DFT results

Crystal	Symmetry	Theory	Magnetic moment per atom [μ_B/atom]
WMnAg2O6	R3	r2SCAN	0.30